Calculated properties

* GeMn4Nb9 in I4/mcm: r2SCAN avg. Bader charge (Nb) 0.36 e, avg. Bader charge (Mn) -0.51 e, avg. Bader charge (Ge) -1.15 e
* Ni2RbS3 in R-3m: r2SCAN+SOC spin-splitting energy ΔE (VB) 0.00 meV, spin-splitting coefficient αVB 0.00 eV Å, conduction band spin-splitting energy 0.00 meV, linear spin-splitting coefficient of the conduction band 0.00 eV Å
* Ca2BeP2 in Cmc21: r2SCAN splitting of the top two valence bands 0.64 eV
* Br5CuPuTl in C2/c: r2SCAN+U hull distance 52 meV/atom, calculated density 5.48 g/cm³
* ZrPd8 in I4/mmm: r2SCAN (remark: metallic, and in good metals electrons carry most of the heat) bulk modulus divided by modulus of rigidity 3.13, speed of sound (longitudinal) 4.80 km/s, shear-wave speed cs 2.27 km/s, mean sound velocity vm 2.55 km/s, Debye temperature TD 306 K, minimum phonon thermal conductivity 0.84 W/m·K
* ordered Ba0.5Sr0.5Sn3 in P-6m2: r2SCAN optical dielectric constant (real part, 633 nm) -0.20, imaginary part of the dielectric function at 633 nm 24
* C15H16N4O4 in C222_1: r2SCAN+rVV10 hull distance 229 meV/atom, cohesive energy (E_coh) 4.93 eV/atom, calculated density 1.49 g/cm³
* Be2H8MgSr in P-3: r2SCAN shifted to the HSE06 gap E_onset (direct absorption, α = 1/μm) 5.79 eV, calculated optical absorption onset relative to Eg 0.46 eV, E_onset (direct absorption, α = 10/μm) 5.85 eV, coefficient of direct absorption for 589 nm light 0.00 per μm, photovoltaic efficiency limit of a 0.5 μm film from direct optical transitions 0.0 %